Calculations on trigonal LiInNpCl₆ (space group No. 163) with r2SCAN+rVV10 yield an on-site magnetic moment m_Np of 2.88 Bohr magnetons.

Calculations on cubic Sr₂Ca₆Ni (space group No. 225) with r2SCAN meta-GGA yield an on-site magnetic moment m_Sr of 0.09 Bohr magnetons and an on-site magnetic moment m_Ni of 0.13 Bohr magnetons.

Calculations on tetragonal Pd₃Au (space group No. 139) with r2SCAN meta-GGA yield an on-site magnetic moment m_Au of 0.04 Bohr magnetons.

With r2SCAN meta-GGA, we obtain for cubic cesium manganese ferrocyanide (Cs₂MnFe(CN)₆) (space group No. 225) an on-site magnetic moment m_Mn of 4.22 Bohr magnetons and an on-site magnetic moment m_Fe of 0.06 Bohr magnetons.

Calculations on rhombohedral Sr₃La₂CoFe₄O₁₅ (space group No. 166) with r2SCAN+U yield an on-site magnetic moment m_Co of 1.86 Bohr magnetons.

With r2SCAN meta-GGA, we obtain for TiV14W (space group Cmmm) an on-site magnetic moment m_Ti of 0.36 Bohr magnetons and an on-site magnetic moment m_W of -0.12 Bohr magnetons.

With r2SCAN meta-GGA, we obtain for monoclinic Ca₃Ag(CO₃)₄ (space group No. 5) an on-site magnetic moment m_Ag of 0.27 Bohr magnetons.

Calculations on hexagonal Fe₃InSn₅ (space group No. 191) with r2SCAN meta-GGA yield an on-site magnetic moment m_Fe of 2.67 Bohr magnetons and an on-site magnetic moment m_In of 0.08 Bohr magnetons.

With r2SCAN+U, we obtain for triclinic Ni₂CoTi₃(PO₄)₆ (space group No. 1) an on-site magnetic moment m_Co of -2.60 Bohr magnetons.

Calculations on NiAuTe4 (space group P2/m) with r2SCAN+rVV10 yield an on-site magnetic moment m_Ni of 0.29 Bohr magnetons.

With r2SCAN meta-GGA, we obtain for tetragonal Ca₂TiPd₃As₄ (space group No. 115) an on-site magnetic moment m_Ti of 0.21 Bohr magnetons.

With r2SCAN meta-GGA, we obtain for tetragonal CoNi₂Ir (space group No. 119) an on-site magnetic moment m_Co of 2.14 Bohr magnetons and an on-site magnetic moment m_Ir of 0.87 Bohr magnetons.

With r2SCAN meta-GGA, we obtain for SrY12Co6 (space group Im-3) an on-site magnetic moment m_Y of -0.11 Bohr magnetons, an on-site magnetic moment m_Sr of 0.14 Bohr magnetons and an on-site magnetic moment m_Co of 0.93 Bohr magnetons.

With r2SCAN+U+rVV10, we obtain for rhombohedral Na₂SrMnBr₆ (space group No. 146) an on-site magnetic moment m_Mn of 4.58 Bohr magnetons.

With r2SCAN meta-GGA, we obtain for orthorhombic HfTi₆Sn (space group No. 38) an on-site magnetic moment m_Hf of -0.12 Bohr magnetons and an on-site magnetic moment m_Sn of -0.04 Bohr magnetons.

Calculations on tetragonal Sc₅Co₂Cu (space group No. 140) with r2SCAN meta-GGA yield an on-site magnetic moment m_Co of 0.57 Bohr magnetons.